First-principles data

titanium zinc nitride (Ti<sub>2</sub>ZnN) (Cmcm); r2SCAN meta-GGA; elastic constant C<sub>11</sub> 347 GPa; elastic constant C<sub>12</sub> 83.2 GPa; elastic constant C<sub>13</sub> 80.3 GPa; elastic constant C<sub>22</sub> 278 GPa; elastic constant C<sub>23</sub> 80.5 GPa; elastic constant C<sub>33</sub> 380 GPa
C<sub>11</sub>H<sub>16</sub>N<sub>2</sub>O<sub>2</sub>SiW (P-1); r2SCAN+rVV10; H–C nearest-neighbor distance 1.08 Å; C–O nearest-neighbor distance 1.16 Å; shortest N–N bond length 1.20 Å; N–W nearest-neighbor distance 1.86 Å; Si–C nearest-neighbor distance 1.86 Å
intermetallic Nd<sub>3</sub>NiGa<sub>10</sub> (Pmmm); r2SCAN meta-GGA; unscreened Drude plasma frequency ħω_p 3.61 eV; lowest bare plasma energy over all polarisations 2.14 eV; lowest bulk plasmon energy 14.26 eV; solar absorptance α<sub>s</sub> (opaque) 43 %; T<sub>vis</sub> of a 10 nm film 18 %; width of the photon-energy range with hyperbolic dispersion 0.00 eV
Sr4Ca3 (Immm); r2SCAN meta-GGA; average volume per atom 50 Å^3/atom
BiAuOSe (P21); r2SCAN + SOC; SOC-corrected r2SCAN band gap 1.14 eV
intermetallic ErAgPb (P-62m); r2SCAN meta-GGA; formation energy -0.5 eV/atom
silver chromium chloride (Ag<sub>3</sub>CrCl<sub>8</sub>) (C222); r2SCAN+U+rVV10; plasma frequency ω<sub>p</sub> 1.68 eV; square root of the mean-square Fermi velocity 2.19 ×10⁵ m/s; λ × ρ<sub>0</sub> 48.3 ×10⁻¹⁶ Ω m²; smallest principal plasma frequency 0.27 eV; maximum plasma frequency 2.09 eV; ρλ product along the best axis 32.7 ×10⁻¹⁶ Ω m²
intermetallic YSc<sub>4</sub>Ni<sub>5</sub> (P4/mmm); r2SCAN meta-GGA; CIELAB lightness 67; a* (CIELAB colour) 6; color parameter b* -1; C* (CIELAB color) 6
intermetallic Ti<sub>5</sub>In<sub>2</sub> (C2/m); r2SCAN meta-GGA; net magnetization 0.0 Bohr magnetons per atom
barium scandium uranium oxide (Ba<sub>4</sub>Sc<sub>3</sub>UO<sub>12</sub>) (Im-3m); r2SCAN meta-GGA; net magnetization 0.1 Bohr magnetons per atom
intermetallic Li<sub>3</sub>TiPt<sub>4</sub> (I4/mmm); r2SCAN meta-GGA; plasma frequency ω<sub>p</sub> 5.42 eV; square root of the mean-square Fermi velocity 8.06 ×10⁵ m/s; λ × ρ<sub>0</sub> 14.1 ×10⁻¹⁶ Ω m²; smallest principal plasma frequency 5.12 eV; maximum plasma frequency 5.97 eV; ρλ product along the best axis 11.8 ×10⁻¹⁶ Ω m²
CNi<sub>2</sub>SiY<sub>2</sub> (Immm); r2SCAN meta-GGA; elastic constant C<sub>11</sub> 246 GPa; elastic constant C<sub>12</sub> 103 GPa; elastic constant C<sub>13</sub> 73.1 GPa; elastic constant C<sub>22</sub> 287 GPa; elastic constant C<sub>23</sub> 45.0 GPa; elastic constant C<sub>33</sub> 199 GPa